Calculated properties

crystal; symmetry; system; theory; remark; result
AlWO4; C2/m, no. 12; point defect Sb(W), 1 in 6; BEEF-vdW; doubtful; "net spin moment of the cell 0.000 μB; largest spin moment on one atom 0.000 μB"
Li4Sr3Ge2N6; C2/m; neutral N vacancy (4-fold site), 45-atom cell; LDA; -; net spin moment of the cell 0.964 μB
L12 SnPd3; -; point defect Rh(Sn), 1 in 8; PBEsol; doubtful: the moment doesn't fit the electron count, so bands are partly filled on this k-mesh; "net spin moment of the cell 0.540 μB; largest spin moment on one atom 0.094 μB"
CoY7I12; R-3, no. 148; neutral point defect V(I) (site 1 of 2), 40-atom cell; r²SCAN+rVV10; -; "net spin moment of the cell 1 μB; largest spin moment on one atom 0.305 μB"
Nb2SrBa3O9; P-3m1, no. 164; point defect Lu(Ba) (12-fold site), 1 in 9; HSE06; doubtful; "net spin moment of the cell 0.500 μB; largest spin moment on one atom 0.062 μB"
Tl2LaRbBr6; R3, no. 146; point defect Sr(Rb), 1 in 4; r2SCAN; -; "net spin moment of the cell 1 μB; largest spin moment on one atom 0.156 μB"
tetragonal zircon BiVO4; I41/amd; Hf substituting for V, 25% Hf; vdW-DF2; doubtful; "net spin moment of the cell 0.329 μB; largest spin moment on one atom 0.040 μB"
Zr2Hf3S4Se6; -; point defect Bi(Hf) (next to 6 Se) in a sheet, 1 in 6; HSE06; doubtful; "net spin moment of the cell 1 μB; largest spin moment on one atom 0.121 μB"
h-Al2Ti; -; point defect Mn(Al) (site 1 of 3), 1 in 24; HSE03; doubtful; net spin moment of the cell 3.321 μB
K2B2Se7; P-1, no. 2; neutral point defect B(Se) (site 3 of 4), 44-atom cell; PBEsol; -; "net spin moment of the cell 1 μB; largest spin moment on one atom 0.235 μB"
NbVI6; P-31m; neutral H interstitial, 24-atom cell; PBE0; -; "net spin moment of the cell 7 μB; largest spin moment on one atom 2.556 μB"
Cr2Hf3C2N3; R3m, no. 160; point defect P(N) (site 1 of 3), 1 in 12; r2SCAN; doubtful; net spin moment of the cell 17.6 μB
LaNiO6At; P312; neutral F interstitial, 27-atom cell; LDA+U; -; "net spin moment of the cell 0.926 μB; largest spin moment on one atom 0.122 μB"
alpha-PbO2-type germanium oxide; -; point defect B(Ge), 1 in 8; r2SCAN; -; "net spin moment of the cell 1 μB; largest spin moment on one atom 0.548 μB"
Fe-langasite Sr3Fe3Si2NbO14; -; point defect In(Si), 1 in 6; BLYP; not the ground state; "net spin moment of the cell 44 μB; largest spin moment on one atom 3.869 μB"
SnMgO2; Fmm2, no. 42; neutral point defect V(Sn) (site 2 of 2), 36-atom cell; r²SCAN+D3(BJ); -; "net spin moment of the cell 2 μB; largest spin moment on one atom 0.305 μB"
FeCaOSe; Pnma, no. 62; neutral point defect V(Ca), 32-atom cell; r²SCAN+rVV10; -; "net spin moment of the cell 0.000 μB; largest spin moment on one atom 3.527 μB"
silver tetracyanoborate; P-43m, no. 215; point defect Cr(B), 1 in 4; PBEsol; -; "net spin moment of the cell 3 μB; largest spin moment on one atom 2.209 μB"
Sr3Sc4O9; R3; Hg substituting for Sc (site 2 of 4), 1 in 8; r²SCAN+D3(BJ); -; "net spin moment of the cell 1 μB; largest spin moment on one atom 0.157 μB"
thallous bromide; P63/mmc, no. 194; point defect Zn(Tl), 1 in 18; r2SCAN; -; "net spin moment of the cell 1 μB; largest spin moment on one atom 0.188 μB"
Ni3Se4O10Cl2; C2/m, no. 12; neutral point defect V(Ni) (site 2 of 2), 38-atom cell; PBEsol; "not the ground state; doubtful: the cell isn't fully relaxed"; "net spin moment of the cell 8 μB; largest spin moment on one atom 1.505 μB"
nickel(II) tungstate; P2/c, no. 13; point defect Sb(W), 12.5% Sb; PBEsol; not the ground state; "net spin moment of the cell 15 μB; largest spin moment on one atom 1.497 μB"
scheelite-type YVO4; I41/a; Cu substituting for V, 1 in 4; WC; -; "net spin moment of the cell 4.002 μB; largest spin moment on one atom 0.933 μB"
InAgFr2Cl6; Fm-3m, no. 225; neutral point defect V(In), 40-atom cell; PBEsol; doubtful: the moment doesn't fit the electron count, so bands are partly filled on this k-mesh; "net spin moment of the cell 1.75 μB; largest spin moment on one atom 0.193 μB"